Calculated properties

[DFT-HSE06] Ba₂LaAg₅S₆ (C2/m), Te substituting for S (next to 5 Ag), substitution level 1/12 (remark: doubtful: it includes the strain energy of another functional's geometry): ΔE_sub = 0.40 eV
[DFT-HSE06] A15 V₃Ge (Pm3̄n), Be substituting for Ge, substitution level 1/8: ΔE_sub = 2.19 eV
[MACE-MPA-0 (machine-learned potential)] VFe₄S₄ (I4/m): volume per atom = 13.6 Å^3/atom
[DFT-HSE06] Pt₂Ag (0001) surface (P3̄m1), 14.0-Å-thick slab (remark: doubtful: it includes the strain energy of another functional's geometry): surface energy = 1.11 J/m^2
[MACE-MPA-0 (machine-learned potential)] Ni₅CuAl₄ (1 1 0) surface (P4/mmm), 4.1-Å-thick slab: surface energy = 1.65 J/m^2
[WC] RbNiBr₃ (P6₃/mmc) (remark: not the ground state): max. atomic spin moment ms = 1.371 μB
[TM] K₂PtH₄ (1 0 0) surface (P4₂/mnm), 8.3-Å-thick slab: VBM depth below vacuum = 4.69 eV
[vdW-DF2] Y2Pt3Pd3 (Pmmm), Ag substituting for Pt (site 3 of 3), 1 in 12: DOS within ~0.4 eV of EF = 0.567 states/eV per atom
[DFT-r2SCAN] Ga₂AlNAs₂ (0 1 0) surface (Cm), 7.5-Å-thick slab: computed electronic band gap = 1.72 eV
[N12] CsRb₂Au₃SbAs (Cm): energy of mixing ΔE_mix (reference states: CsRb₂Au₃Sb₂ and CsRb₂Au₃As₂, both in space group R3̄m) = 2.363 meV/atom
[DFT-r2SCAN] NiAuSn3 (P21/c), (100) surface, 13.1 Å film (remark: doubtful): DOS within ~0.2 eV of EF = 0.417 states/eV per atom
[DFT-PBEsol] ScPd₃Au₃ (0001) surface (R3̄), 9.3-Å-thick slab: surface energy = 1.27 J/m^2
[r²SCAN+D3(BJ)] Mg5Y (P4/mmm), (101) surface, 16.7 Å film: surface energy = 1.10 J/m^2
[DFT-r2SCAN] SrIrIn₂ (0 0 1) surface (Cmcm), 16.1-Å-thick slab: surface energy = 0.94 J/m^2
[DFT-HSE06] johachidolite (CaAlB₃O₇): computed largest gap near EF = 7.257 eV, computed occupied-unoccupied gap = 7.257 eV
[HISS+SOC] CsBeF3 (P212121): computed electronic band gap = 9.92 eV
[DFT-HSE06] NbV₅W₄ (P4/mmm) (remark: doubtful: it includes the strain energy of another functional's geometry): formation energy from the elements = -0.06 eV per atom
[DFT-PBEsol] LaSnO (P4/nmm), (100) surface, 6.1 Å film: computed electronic band gap = 0.00 eV
[DFT-r2SCAN] VMnFeCo (F-43m) (remark: doubtful): cell parameter a = 5.822 Å
[MACE-MPA-0 (machine-learned potential)] Li₁₄P₂N₆O₃ (P3̄), neutral N-site vacancy, 25-atom supercell, referenced to the pure elements: defect formation energy = 3.33 eV
[DFT (LDA)] ScZrSnC (P3̄m1), neutral Sn-site vacancy, 32-atom supercell, referenced to the pure elements (remark: doubtful: it includes the strain energy of another functional's geometry): defect formation energy = 2.40 eV
[DFT-HSE06] ordered Mg₀.₂Cd₀.₈O, film with its surfaces parallel to the (001) planes, slab thickness of about 9 Å: computed min. direct gap = 1.931 eV
[PET-OMat-S (machine-learned potential)] Pb₂CdSe₃ (101̄0) surface (P3̄m1), 14.6-Å-thick slab: surface energy = 0.28 J/m^2
[DFT-PBEsol] TiHf₂NbC₄ (R3m), neutral antisite Ti on the Nb sublattice, simulation box of 32 atoms: DOS within ~0.4 eV of EF = 0.221 states/eV per atom